Computed values

Calculations on cubic ScPdBe2 [Fm-3m, #225] with r²SCAN yield a ρ_calc of 5.51 g/cm³, a ΔE vs. competing phases of 160 meV/atom, an E_coh of 4.32 eV/atom and a N(EF) of 0.32 per eV per atom.

With r2SCAN+rVV10, we obtain for monoclinic Ir2O5 [C2/c, #15] a ρ_calc of 10.53 g/cm³, an E_coh of 5.00 eV/atom and a N(EF) of 0.392 per eV per atom.

Calculations on tetragonal YSbSe [P4/nmm, #129] with r²SCAN yield a ρ_calc of 6.31 g/cm³, a ΔE vs. competing phases of 5 meV/atom, an E_coh of 4.59 eV/atom and a N(EF) of 0.07 per eV per atom.

Calculations on monoclinic NiGe2O5 [P21/c, #14] with r2SCAN+U yield a ρ_calc of 6.17 g/cm³ and a ΔE vs. competing phases of 90 meV/atom.

With r²SCAN, we obtain for monoclinic Hf3PtC2 [C2/m, #12] a ρ_calc of 14.22 g/cm³, an E_coh of 7.72 eV/atom and a N(EF) of 0.303 per eV per atom.

Calculations on trigonal SrW3 [P-3m1, #164] with r²SCAN yield a ρ_calc of 9.82 g/cm³, a ΔE vs. competing phases of 67 meV/atom, an E_coh of 6.36 eV/atom and a N(EF) of 0.44 per eV per atom.

Calculations on orthorhombic MgNi5As4 [Amm2, #38] with r2SCAN+rVV10 yield a ρ_calc of 7.35 g/cm³, a ΔE vs. competing phases of 89 meV/atom, an E_coh of 4.16 eV/atom and a N(EF) of 0.56 per eV per atom.

With r2SCAN+U, we obtain for Gd2Mn2O7 [Cmc21] a ρ_calc of 7.18 g/cm³ and a ΔE vs. competing phases of 68 meV/atom.

Calculations on orthorhombic ThZr3Pt4 [Pmma, #51] with r²SCAN yield a ρ_calc of 13.02 g/cm³, a ΔE vs. competing phases of 28 meV/atom, an E_coh of 6.92 eV/atom and a N(EF) of 0.51 per eV per atom.

With GGA-PBEsol, we obtain for rhombohedral Mg5Nb3O12 [R3c, #161] a ρ_calc of 4.53 g/cm³ and a N(EF) of 0.14 per eV per atom.

With r2SCAN+rVV10, we obtain for monoclinic InSiPS2 [P21/c, #14] a ρ_calc of 3.30 g/cm³, a ΔE vs. competing phases of 46 meV/atom and an E_coh of 3.98 eV/atom.

With r2SCAN+rVV10, we obtain for tetragonal BaRhCuGe2 [I-4m2, #119] a ρ_calc of 7.09 g/cm³, a ΔE vs. competing phases of 101 meV/atom, an E_coh of 4.57 eV/atom and a N(EF) of 0.62 per eV per atom.

With r2SCAN+rVV10, we obtain for monoclinic GeSbSe4 [C2/m, #12] a ρ_calc of 4.50 g/cm³, a ΔE vs. competing phases of 134 meV/atom and an E_coh of 3.08 eV/atom.

Calculations on monoclinic Ti4In3B2 [Pm, #6] with r²SCAN yield a ρ_calc of 6.48 g/cm³, a ΔE vs. competing phases of 59 meV/atom, an E_coh of 4.76 eV/atom and a N(EF) of 0.39 per eV per atom.

Calculations on trigonal Sn2BiF [P3m1, #156] with r2SCAN+rVV10 yield a ρ_calc of 6.54 g/cm³, a ΔE vs. competing phases of 207 meV/atom, an E_coh of 3.30 eV/atom and a N(EF) of 0.04 per eV per atom.

Calculations on Hf6Nb2Mn11 [P-6m2] with r²SCAN yield a ρ_calc of 10.02 g/cm³, a ΔE vs. competing phases of 30 meV/atom, an E_coh of 4.69 eV/atom and a N(EF) of 0.71 per eV per atom.

With r²SCAN, we obtain for orthorhombic Mn2Fe2AlB4 [Immm, #71] a ρ_calc of 6.05 g/cm³, a ΔE vs. competing phases of 61 meV/atom, an E_coh of 5.23 eV/atom and a N(EF) of 0.37 per eV per atom.

Calculations on trigonal SrNiIrO6 [P312, #149] with r2SCAN+U yield a ρ_calc of 6.13 g/cm³ and a ΔE vs. competing phases of 55 meV/atom.

Calculations on MnFe3 [Pm-3m] with r²SCAN yield a ρ_calc of 7.81 g/cm³, a ΔE vs. competing phases of 112 meV/atom, an E_coh of 4.19 eV/atom and a N(EF) of 0.50 per eV per atom.

With r2SCAN+U, we obtain for FeRhO3 [Pna21] a ρ_calc of 6.86 g/cm³ and a ΔE vs. competing phases of 33 meV/atom.

Calculations on orthorhombic InZr2TiN5 [Pnma, #62] with r²SCAN yield a ρ_calc of 6.08 g/cm³ and an E_coh of 6.00 eV/atom.

Calculations on monoclinic Sc2MoN [P21/m, #11] with r²SCAN yield a ρ_calc of 5.38 g/cm³, a ΔE vs. competing phases of 48 meV/atom, an E_coh of 5.67 eV/atom and a N(EF) of 0.55 per eV per atom.

Calculations on monoclinic Mg3Au2Al5 [Cm, #8] with r²SCAN yield a ρ_calc of 5.64 g/cm³, a ΔE vs. competing phases of 86 meV/atom, an E_coh of 3.23 eV/atom and a N(EF) of 0.33 per eV per atom.

With r2SCAN+rVV10, we obtain for tetragonal Cu2ZnFeAl3Te8 [P-421m, #113] a ρ_calc of 5.28 g/cm³, a ΔE vs. competing phases of 37 meV/atom and an E_coh of 3.42 eV/atom.